Calculated properties

EAM (force field) run on intermetallic Mg2PdAl [P63/mmc], (0001) face, 8.6 Å film finished: surface energy γ = 0.45 J/m²
DFT (r2SCAN) run on RhAl8 [I4/mmm], (101) surface, 10.7 Å film finished: electron work function = 4.27 eV
r2SCAN+SOC run on intermetallic CaPtPdAl2 [P4/nmm], neutral Pt antisite on the Al site (4-fold site), 30-atom cell finished: DOS near E_F (about ±0.4 eV) = 0.424 states/eV per atom
DFT-PBEsol run on strontium copper antimonide SrCuSb [P63/mmc], Lu substituting for Sr, 12.5% Lu finished: DOS near E_F (about ±0.4 eV) = 0.359 states/eV per atom
r2SCAN+rVV10 run on Si2GeSn [I212121], Pb substituting for Si (next to 2 Ge and 2 Si), 1 in 16 finished: ΔE_sub = 0.67 eV
r2SCAN+rVV10 run on intermetallic Ti3Ru8Al5 [I4mm], neutral missing Ru atom (site 4 of 4), 32-atom cell, from the pure elements (remark: doubtful: it includes the strain energy of another functional's geometry) finished: formation energy = 2.16 eV
hybrid DFT (HSE06) run on intermetallic Ca6ZnGa [I4/mmm], (100) face, 7.8 Å film finished: electron work function = 2.99 eV
GW (G0W0@HSE06) run on Ga8As7Sb [Pm] finished: calculated largest E_g near the Fermi energy = 1.157 eV, calculated gap between the highest occupied and lowest unoccupied levels = 1.157 eV